Computed values

Compound; Space group; Case; Method; Remark; Result
CoCs3F6(1 1 0) slab; Fm-3m; 6.8 Å film; r2SCAN; not the ground state; net magnetic moment 0.40 μB/atom
GeSiTi(1 0 0) slab; Fdd2; 7.3 Å film; MS2; doubtful: it includes the strain energy of another functional's geometry; surface energy 2.03 J/m2
2H AlCu3 martensite(1 0 0) slab; -; 4.2 Å film; PET-OMAD-S (machine-learned potential); -; surface energy 1.50 J/m2
NaLuS2; R-3m; (11-20) surface, 3.9 Å film; PBE; -; electron affinity 2.36 eV